[r2SCAN meta-GGA] IrLa3C4 in C2/m, #12: main component Vzz of the EFG tensor at Ir = -59.8 ×10²¹ V/m², electric field gradient asymmetry η at the iridium nucleus = 0.22, magnitude of the Ir quadrupole coupling constant = 1179 MHz, position of the highest-frequency peak in the iridium NQR spectrum = 594 MHz